Calculated properties

We ran DFT (r2SCAN) on Ca4NiIr3O14 (R-3m) and found that its crystallographic density D_x is 6.53 g/cm3, its E_hull (compound itself excluded from the hull) is 20 meV atom⁻¹, its cohesion energy is 5.14 eV/atom and its electronic DOS g(E_F) is 0.41 per eV per atom. We ran DFT (r2SCAN) on In4Si (P-43m) and found that its crystallographic density D_x is 5.92 g/cm3, its E_hull (compound itself excluded from the hull) is 251 meV atom⁻¹, its cohesion energy is 2.60 eV/atom and its electronic DOS g(E_F) is 0.24 per eV per atom. We ran DFT (r2SCAN) on Pd6CuCd5(1 2 3) surface (Immm) and found that its surface energy γ is 1.14 J/m^2. We ran DFT (r2SCAN) on HfFeZn2 (Fm-3m) and found that its ΔE_f is -0.08 eV/atom.